DFT results

crystal; symmetry; theory; result
Ag₂MgSnS₄; I4̄2m, No. 121; DFT (r2SCAN); "density 4.23 g/cm³; energy relative to competing phases 19 meV/atom; E_coh 3.47 eV per atom"
ordered K₀.₇₅Li₀.₂₅Si; Pnma, No. 62; DFT (r2SCAN); "density 1.72 g/cm³; energy relative to competing phases 4 meV/atom; E_coh 3.02 eV per atom"
Ge₃P₄; I4̄2m, No. 121; DFT (r2SCAN); "density 3.93 g/cm³; energy relative to competing phases 47 meV/atom; E_coh 3.57 eV per atom"
AlTi₃B₆O₁₆; Cm, No. 8; r²SCAN+U; density 3.90 g/cm³